Task: estimate the PBEsol result for RbNaCuAs [Ama2, No. 40].
Answer: density ρ 3.940 g/cm3, ⟨d$_{NN}$⟩ 2.798 angstrom, lattice constant a 5.734 angstrom, length of lattice vector b 7.430 angstrom, lattice constant c 9.771 angstrom and mean Na–neighbor distance (15 nearest neighbors) 3.581 angstrom

Q: What does PBEsol give for Hf$_2$Ti$_2$Mn$_3$Ir [Pmmm, No. 47]?
A: The density ρ is 11.61 g/cm3, the ⟨d$_{NN}$⟩ is 2.631 angstrom, the lattice constant a is 3.075 angstrom, the length of lattice vector b is 4.341 angstrom, the lattice constant c is 8.677 angstrom and the mean Hf–neighbor distance (8 nearest neighbors) is 2.660 angstrom.

Task: estimate the r²SCAN result for FeRuPd$_2$Ni$_4$B$_4$ [Amm2, No. 38].
Answer: density ρ 9.042 g/cm3, ⟨d$_{NN}$⟩ 2.175 angstrom, lattice constant a 4.433 angstrom, length of lattice vector b 7.372 angstrom, lattice constant c 7.280 angstrom and mean Fe–neighbor distance (15 nearest neighbors) 2.575 angstrom

Q: What does HSE06 give for InGa$_3$V$_4$O$_{16}$ [C2, No. 5]?
A: The density ρ is 5.450 g/cm3, the ⟨d$_{NN}$⟩ is 1.800 angstrom, the lattice constant a is 9.013 angstrom, the length of lattice vector b is 11.06 angstrom, the lattice constant c is 6.521 angstrom and the β (conventional cell) is 132.7 °.

Q: What does r²SCAN give for LiFeSnPbO$_6$ [R3, No. 146] (remark: doubtful: the run may have ended in a false, metastable or unconverged electronic or spin state)?
A: The density ρ is 6.982 g/cm3, the ⟨d$_{NN}$⟩ is 1.953 angstrom, the lattice constant a is 5.229 angstrom and the lattice constant c is 14.61 angstrom.

Q: What does r²SCAN give for Ba$_3$SrIr$_2$O$_9$ [P$\bar{3}$m1, No. 164]?
A: The density ρ is 7.209 g/cm3, the ⟨d$_{NN}$⟩ is 2.155 angstrom, the lattice constant a is 5.806 angstrom, the lattice constant c is 8.113 angstrom, the mean Ba–neighbor distance (6 nearest neighbors) is 2.733 angstrom and the mean Sr–neighbor distance (6 nearest neighbors) is 2.844 angstrom.

Task: estimate the r²SCAN result for NiPtCu6 [P4/mmm].
Answer: density ρ 11.09 g/cm3, ⟨d$_{NN}$⟩ 2.518 angstrom, mean Pt–neighbor distance (12 nearest neighbors) 2.591 angstrom and mean Ni–neighbor distance (12 nearest neighbors) 2.533 angstrom

Q: What does r²SCAN+D3(BJ) give for Ta$_2$MoWS$_8$ [Pmm2, No. 25]?
A: The density ρ is 6.643 g/cm3, the ⟨d$_{NN}$⟩ is 2.421 angstrom, the lattice constant a is 3.254 angstrom, the length of lattice vector b is 12.22 angstrom, the lattice constant c is 5.646 angstrom and the mean Mo–neighbor distance (6 nearest neighbors) is 2.418 angstrom.

Q: What does r²SCAN give for Ru$_2$PN$_3$ [Pm, No. 6]?
A: The density ρ is 7.324 g/cm3, the ⟨d$_{NN}$⟩ is 1.680 angstrom, the lattice constant a is 4.298 angstrom, the length of lattice vector b is 2.779 angstrom, the lattice constant c is 5.227 angstrom and the β (conventional cell) is 92.53 °.

Task: estimate the HSE06 result for chalcopyrite CdGeP2 [I-42d].
Answer: density ρ 4.566 g/cm3, ⟨d$_{NN}$⟩ 2.392 angstrom, lattice constant a 5.759 angstrom, lattice constant c 10.83 angstrom and mean Ge–neighbor distance (4 nearest neighbors) 2.333 angstrom
Experimentally, it has a density of 4.48 g/cm³ (chalcopyrite) and a = 5.743, c = 10.774 Å (tetragonal).

Task: estimate the HSE06 result for Mg4TeSe3 [Pm-3m].
Answer: density ρ 4.393 g/cm3, ⟨d$_{NN}$⟩ 2.794 angstrom, lattice constant a 5.588 angstrom, mean Se–neighbor distance (6 nearest neighbors) 2.794 angstrom and mean Te–neighbor distance (6 nearest neighbors) 2.794 angstrom

Q: What does r²SCAN give for Lu$_8$CNO$_6$ [Fm$\bar{3}$m, No. 225]?
A: The density ρ is 12.13 g/cm3, the ⟨d$_{NN}$⟩ is 2.350 angstrom, the lattice constant a is 9.411 angstrom, the mean N–neighbor distance (6 nearest neighbors) is 2.359 angstrom and the mean C–neighbor distance (6 nearest neighbors) is 2.346 angstrom.

Task: estimate the r²SCAN result for Ta$_2$V$_2$CrRh [Pm, No. 6].
Answer: density ρ 11.72 g/cm3, ⟨d$_{NN}$⟩ 2.628 angstrom, mean V–neighbor distance (8 nearest neighbors) 2.653 angstrom and mean Ta–neighbor distance (8 nearest neighbors) 2.701 angstrom

Task: estimate the PBEsol result for Cu$_3$SbTe$_3$Se [Cm, No. 8].
Answer: density ρ 6.207 g/cm3, ⟨d$_{NN}$⟩ 2.471 angstrom, lattice constant a 8.402 angstrom, length of lattice vector b 8.384 angstrom, lattice constant c 7.215 angstrom and β (conventional cell) 125.4 °

Q: What does r²SCAN give for NaCa3Ta4N8 [R-3m]?
A: The density ρ is 8.478 g/cm3, the ⟨d$_{NN}$⟩ is 2.223 angstrom, the lattice constant a is 6.298 angstrom, the lattice constant c is 16.75 angstrom, the mean Ca–neighbor distance (6 nearest neighbors) is 2.434 angstrom and the mean Na–neighbor distance (6 nearest neighbors) is 2.450 angstrom.

Q: What does r²SCAN+D3(BJ) give for VSnSe$_4$ [P2/m, No. 10]?
A: The density ρ is 5.768 g/cm3, the ⟨d$_{NN}$⟩ is 2.562 angstrom, the mean Sn–neighbor distance (6 nearest neighbors) is 2.688 angstrom and the mean V–neighbor distance (6 nearest neighbors) is 2.541 angstrom.

Task: estimate the PBEsol result for Mn$_3$CuFe$_6$Al$_6$ [C2, No. 5] (remark: doubtful).
Answer: density ρ 6.677 g/cm3, ⟨d$_{NN}$⟩ 2.366 angstrom, lattice constant a 4.884 angstrom, length of lattice vector b 16.05 angstrom, lattice constant c 4.884 angstrom and β (conventional cell) 109.5 °

Q: What does PBEsol give for Cu4Zn2Si2S6TeSe [Pm]?
A: The density ρ is 4.589 g/cm3, the ⟨d$_{NN}$⟩ is 2.247 angstrom, the lattice constant a is 6.539 angstrom, the length of lattice vector b is 7.494 angstrom, the lattice constant c is 6.569 angstrom and the β (conventional cell) is 109.2 °.

Task: estimate the r²SCAN result for ordered Sr$_2$Al$_{2.5}$Ga$_{0.5}$ [Amm2, No. 38].
Answer: density ρ 3.070 g/cm3, ⟨d$_{NN}$⟩ 2.927 angstrom, lattice constant a 4.454 angstrom, length of lattice vector b 4.878 angstrom, lattice constant c 27.64 angstrom and mean Ga–neighbor distance (2 nearest neighbors) 2.536 angstrom

Q: What does r²SCAN give for Ni$_2$Pd$_3$AuZn$_6$ [I4mm, No. 107]?
A: The density ρ is 10.57 g/cm3, the ⟨d$_{NN}$⟩ is 2.570 angstrom, the lattice constant a is 3.981 angstrom, the lattice constant c is 20.33 angstrom, the mean Au–neighbor distance (13 nearest neighbors) is 2.799 angstrom and the mean Pd–neighbor distance (13 nearest neighbors) is 2.759 angstrom.

Task: estimate the r²SCAN result for Li4Ge2S5O [Cm].
Answer: density ρ 2.671 g/cm3, ⟨d$_{NN}$⟩ 2.145 angstrom, lattice constant a 6.414 angstrom, length of lattice vector b 11.52 angstrom, lattice constant c 6.402 angstrom and β (conventional cell) 113.4 °

Q: What does r²SCAN give for IrAlO$_4$ [P2$_1$/c, No. 14]?
A: The density ρ is 7.984 g/cm3, the ⟨d$_{NN}$⟩ is 1.895 angstrom, the lattice constant a is 5.333 angstrom, the length of lattice vector b is 4.457 angstrom, the lattice constant c is 5.353 angstrom and the β (conventional cell) is 112.2 °.

Q: What does HSE06 give for Ga$_2$Al$_3$PSb$_3$As [C2, No. 5]?
A: The density ρ is 4.430 g/cm3, the ⟨d$_{NN}$⟩ is 2.513 angstrom, the lattice constant a is 5.920 angstrom, the length of lattice vector b is 29.60 angstrom, the lattice constant c is 5.917 angstrom and the β (conventional cell) is 90.03 °.

Task: estimate the r²SCAN result for La12AgAu2Zn6Al3 [C2].
Answer: density ρ 6.770 g/cm3, ⟨d$_{NN}$⟩ 3.212 angstrom, lattice constant a 9.240 angstrom, length of lattice vector b 16.07 angstrom, lattice constant c 9.234 angstrom and β (conventional cell) 109.1 °